Computed values

Cr<sub>2.25</sub>V<sub>0.75</sub>Ge in #223, substitutionally disordered alloy; DFT (r2SCAN); formation enthalpy: -0.09 eV/atom